According to DD-PBE0 on HSE06 geometries, a H interstitial neighboring a missing Al atom in θ-Al$_2$O$_3$ [C2/m] (charge 0, spin 1, on the Al site with 4 O at a mean 1.77 Å, about C1 symmetry, nucleus: Al with 6 O at 1.85 to 2.02 Å, 1.9 Å from the atom with the most spin, mean of 2 alike) (remark: the isotropic part lacks core polarization) has an isotropic hyperfine parameter a for ²⁷Al of -12.1 MHz and a b(²⁷Al) = (A$_∥$ − A$_{iso}$)/2 of 0.58 MHz. According to PBEsol on HSE06 geometries, a missing Al atom neighboring Hf on the Al site in aluminum nitride AlN (charge +1, spin 3/2, about Cs symmetry, nucleus: Al with 4 N at 1.85 to 1.89 Å, 3.82 Å from the atom with the most spin, mean of 2 alike) (remark: the ground state is unsure; the isotropic part lacks core polarization) has an isotropic hyperfine parameter a for ²⁷Al of -7.20 MHz and a b(²⁷Al) = (A$_∥$ − A$_{iso}$)/2 of 0.41 MHz.